Computed values

HCOOH(a) → CHOH(a) + O(a) on Ru(10-15) precovered with 1.2 2,3-dimethylbutadiene/nm², 1.69 nm² cell, dmbd: 2,3-dimethylbutadiene by RPBE//rev-vdW-DF2 => activation barrier for the back reaction starting from separately adsorbed products 1.50 eV
the reaction N2O* → N2* + O* on Mo(110) precovered with 10.7 O per nm², 1.12 nm² cell by rev-vdW-DF2 (remark: this method missed its lab check on clean surfaces' barriers; the layer has a lower arrangement that the search missed; the layer rearranges into a higher form than its reference, and a lower one may exist) => activation barrier for the back reaction starting from separately adsorbed products 3.13 eV, apparent activation energy relative to the gas-phase reactant -1.59 eV
decomposition of adsorbed SiF4 to adsorbed SiF3 and adsorbed F on silicon-terminated tetragonal WSi2(112) with 14.5 extra silicon atoms preadsorbed per square nanometer, 1.24 nm² cell by RPBE//rev-vdW-DF2 (remark: the surface itself rearranges; an adsorbed state may be short-lived; the barrier may be far too high, as the path may not begin at the reactant's lowest pose; the search may have missed a lower arrangement of the layer; DFT didn't follow the whole path) => activation barrier for the back reaction starting from separately adsorbed products 1.86 eV
SiH3Cl* → SiH2Cl* + H* on Ni/Si-terminated NiSi(111) with 1.9 acac per nm², 1.54 nm² cell, acac: acetylacetonate by RPBE//rev-vdW-DF2 (remark: getting through the layer probably has a higher barrier) => activation barrier for the back reaction starting from separately adsorbed products 1.07 eV, apparent activation energy relative to the gas-phase reactant 0.50 eV